Calculated properties

bare (10-10) face of AlN, reaction CBr4(g) → CBr3* + Br* (dissociative adsorption; CBr3 goes to the Al atom and Br to the N atom) at two bonded surface atoms (bare Al and bare N), cell area 1.23 nm² | r²SCAN+rVV10 (remark: a much lower form of the product may exist) | C–Al interatomic distance for the new bond in the product structure: 2.06 Å | Br–N interatomic distance for the new bond in the product structure: 1.95 Å